First-principles data

Crystal; Symmetry; Case; Theory; Remark; Result
Au; Fm-3m; jump of one solute Sb atom into a neighboring Au vacancy, 2.92 Å jump with fractional vector 0, 0.5, 0.5; RPBE; not checked against measurements; energy barrier 0.48 eV
W; Im-3m; jump of one host W atom into a neighboring W vacancy, 2.74 Å jump with fractional vector 0.5, 0.5, 0.5; DFT (PBEsol); not checked against measurements; energy barrier 1.86 eV
Ir; Fm-3m; jump of one solute Sb atom into a neighboring Ir vacancy, 2.72 Å jump with fractional vector 0, 0.5, 0.5; r2SCAN meta-GGA; not checked against measurements; energy barrier 0.78 eV
dinickel silicide; #62; jump of one matrix nickel atom into an adjacent vacant nickel site, Ni(4c) → Ni(4c), d = 2.61 Å, jump vector (0.37, 0, 0.27) in units of a, b, c, nearest neighbor Si at 2.32 Å from the initial site and 2.29 Å from the final site; DFT (PBEsol); not checked against measurements; "energy barrier 1.48 eV; energy barrier of the reverse jump 1.41 eV"
Nb; Im-3m; jump of one solute Pd atom into a neighboring Nb vacancy, 2.86 Å jump with fractional vector 0.5, 0.5, 0.5; RPBE; not checked against measurements; energy barrier 1.01 eV
elemental tantalum; #229; migration of a substitutional Ge impurity atom into a neighboring V_Ta, d = 2.86 Å, Δ(x, y, z) = (0.5, 0.5, 0.5) in fractional coordinates; r2SCAN meta-GGA; not checked against measurements; energy barrier 0.49 eV
elemental rhodium; #225; migration of a substitutional Hf impurity atom into a neighboring V_Rh, d = 2.69 Å, Δ(x, y, z) = (0, 0.5, 0.5) in fractional coordinates; r2SCAN meta-GGA; not checked against measurements; energy barrier 1.05 eV